First-principles data

| formula | case | functional | remark | ΔBE(Cu 2p3/2) vs. the substrate peak [eV] |
|---|---|---|---|---|
| Cu2O(111) (clean surface) | surface Cu atom (bonded to O, and to Cl of the adsorbate; 0.7 Å below the adsorbate-free surface's top heavy atom) beside reacted SiMe3Cl (split into C3H9Si (on Cu and O) and Cl (on Cu)), coverage 0.81 per nm² | HSE06 ΔSCF on r2SCAN+rVV10 geometries | its lab check passed, but had no case like this; another termination may be more stable; the surface is metastable, as it has a lower form; includes a rearrangement of the slab; other products may be lower; less sure for a transition metal in a compound | 0.27 |